Calculated properties

C7Si (11-20) surface [P3m1], 5.3 Å thick; DFT-PBEsol; E_vac − EF 4.50 eV
Li2AgPd (110) surface [Fm-3m], 8.4 Å thick; vdW-DF-cx; E_vac − EF 3.76 eV
TaWS2Se2 [Pm], free-standing 2D crystal, 1 ML; PBE+D3(BJ) (remark: doubtful); E_vac − EF 5.47 eV
IrPtGe2 (100) surface [Pmn21], 7.4 Å thick; DFT-PBEsol; E_vac − EF 4.81 eV
LaGeSi [I-4m2], (100) surface, 8.6 Å film; DFT (r2SCAN); E_vac − EF 3.14 eV
C16 Zr2Rh (101) surface, 4.2 Å thick; DFT-PBEsol; E_vac − EF 3.72 eV
NaMo3Se3 [P63/m], (0001) surface, 4.5 Å film; PW91 (remark: doubtful); E_vac − EF 3.97 eV
PtPd2Ni3Si3 (010) surface [Amm2], 10.6 Å thick; DFT-PBEsol; E_vac − EF 4.69 eV
beta-LiAg (110) surface [Pm-3m], 17.6 Å thick; PBE+D3; E_vac − EF 3.46 eV
W2TiVO8 (010) surface [Cmmm], 10.3 Å thick; DFT-PBE (remark: doubtful); E_vac − EF 4.93 eV
CaNiGeH [P4/nmm], (100) surface, 3.9 Å film; DFT-PBE; E_vac − EF 3.79 eV
AgIn [P3m1], (11-20) surface, 4.9 Å film; optB88-vdW; E_vac − EF 4.27 eV